Simulation summary

PBEsol run on LaYScAlO₆ [R3, rhombohedral], +1.6% equibiaxial strain in (0001) finished: strain normal to the (0001) plane = -1.029 %
r2SCAN+rVV10 run on GeSbTe3 [R3m], +3% biaxial strain in the (0001) plane finished: strain normal to the (0001) plane = -3.617 %